orthorhombic WPt2 [Immm], (110) top surface, current along [1-11], single crystal with fully diffuse surfaces by r²SCAN + a Boltzmann size-effect model (remark: not checked against measurements; its bulk resistivity comes from a calculation that missed its lab check) → ρ(295 K) of a square wire, w = h = 5 nm 74.2 μΩ cm, ρ(295 K) of a square wire, w = h = 10 nm 52.8 μΩ cm, ρ(295 K) of a square wire, w = h = 20 nm 42.2 μΩ cm